Calculated properties

Crystal  System  Method  Remark  Result
reduced-density amorphous InGaZnO₄ (ρ = 5.53 g cm⁻³)  H atom (neighbours In at 1.82 Å (which has 3 O); nearest O at 2.70 and 2.77 Å) at an O vacancy holding one H (charge -1; as H on metal; the missing O was bonded to 4 In; nearest metals In at 1.9 Å, In at 2.0 Å, In at 2.5 Å, In at 2.7 Å and Ga at 3.6 Å)  HSE06 on r²SCAN geometries  such values missed their lab check, which had only other elements; a learned potential made the glass; metals trap two of the electrons, and in HSE06 such forms are almost never as stable as charge +1; includes a lasting rearrangement of the glass  quadrupolar coupling C_Q(²H) 0.046 MHz; ηQ 0.07
Ru (0001), bare  reaction Ru(tmm)(CO)3 → C7H5O3Ru* + H* (by C-H scission; Ru(tmm)(CO)3 = tricarbonyl(trimethylenemethane)ruthenium) at a full inhibitor layer of (dimethylamino)trimethylsilane (bound by SiMe3(NMe2) → SiC5H14N* + ½ H2; 1.9 per nm²), 1.57 nm² cell  r²SCAN+rVV10  not checked against measurements; the inhibitors move aside, over an unknown barrier; the top may be a constrained point on the way into the layer  TS energy relative to separated reactants 0.78 eV; shift of the transition-state energy by the inhibitor, inhibited less uninhibited surface, each at its best site 4.41 eV
EtI adsorbed on amorphous SiO2 with 2.1 OSiMe3 and 2.1 OH per nm²  coverage 0.69 per nm², intact  r²SCAN+rVV10  distant slab atoms move, so it may depend on the cell's size; one small patch, and a learned potential made the glass; the surface is metastable, as it has a lower form  closest-contact distance between adsorbate I and surface H atoms not bonded to each other 2.95 Å; largest change in I-C bond length on adsorption 0.004 Å; largest change in C-H bond length on adsorption 0.002 Å; largest Δd(C-C) on adsorption -0.001 Å
Σ5 (430)/(100)[001] asymmetric tilt grain boundary in bcc Mo  -  LAK + Landauer transport  the same calculation in r2SCAN missed its lab check  Sharvin-corrected specific resistance 0.997 fΩ m²; ⟨R⟩ for electrons impinging from the (430) grain 52.5 %; ⟨R⟩ for electrons impinging from the (100) grain 54.9 %; area-normalized Landauer conductance 0.5386 ×10¹⁵ S/m²
amorphous HfO₂ film surface with an areal OH density of 6.7/nm²  reaction [C2H5O]* + HfCp(NMe2)3 → NMe2* + [C2H5O]Hf(C5H5)(NMe2)2 (HfCp(NMe2)3 = (cyclopentadienyl)tris(dimethylamido)hafnium) at a full inhibitor layer of ethanol (bound by EtOH + OH* → C2H5O* + H2O; 5.9 per nm²), 1.19 nm² cell  ωB97M-V//r²SCAN+rVV10  not checked against measurements; one patch of a glass that a learned potential made  energy of the separated products relative to the separated reactants 0.55 eV
Si(100) (2×1) reconstructed surface with every dimer atom capped by one H  reaction Si3H8 → SiH(SiH3)2* + H* (opening one of the surface's Si-Si bonds), 1.18 nm² cell, gas at 10 Pa  transition-state theory on rev-vdW-DF2//r²SCAN+rVV10  this method missed its lab check on sticking probabilities; with estimated vibrations  log10 of the net rate per site in s⁻¹ at 150 °C, ignoring competing reactions -20.6; log10 of the net rate per site in s⁻¹ at 250 °C, ignoring competing reactions -16.6; log10 of the net rate per site in s⁻¹ at 350 °C, ignoring competing reactions -13.8; log10 of the net rate per site in s⁻¹ at 450 °C, ignoring competing reactions -11.8
Ru atom inserted into amorphous Ta₅₀N₃₂O₁₈  relaxed from the largest voids, mean over sites  RPBE on r²SCAN geometries  the same calculation in r2SCAN missed its lab check; a learned potential made the glass; other atoms move most in some hops; the glass settled further at some sites; single hops understate the barrier to diffusion  smallest single-jump activation barrier 1.48 eV; saddle-point solution energy of the lowest-barrier hop vs. bulk Ru 2.28 eV